gallium(III) nitride, pair made of N-site As and N-site F, charge +1, spin 1/2, about C1 symmetry, nucleus: Ga with 2 N at 1.92 Å and 1 As at 2.28 Å, with the most spin by r2SCAN on HSE06 geometries (remark: this charge is never the stable one) => C_Q(⁶⁹Ga) 35.9 MHz, net unpaired spin inside the atomic Voronoi polyhedron 0.317 electrons